lanthanum molybdenum oxide (La2MoO6) (P2_1/c), v_O^0 (site 3 of 3), 36-atom supercell, elemental reference states / r²SCAN+rVV10 (remark: doubtful: it includes the strain energy of another functional's geometry) / formation energy 4.36 eV